Mo(110)-(2×1)-O (θ = 1/2, 3-fold hollow sites), surface Mo atom (bonded to O and 10 Mo, and to Cl of the adsorbate; 1.1 Å below the adsorbate-free surface's top heavy atom; one of 3 alike) beside intact adsorbed TiCl4, at a coverage of 0.89/nm² by r2SCAN+rVV10 (remark: partly dissociated, with a bond stretched by over 18%; at best metastable, as a reacted form is lower) => internuclear distance of the molybdenum-oxygen bond 2.15 Å, d_min(Mo–Mo) 2.63 Å, largest bonded Mo–Mo distance 3.20 Å, Mo(surface)-Cl(adsorbate) bond distance 2.60 Å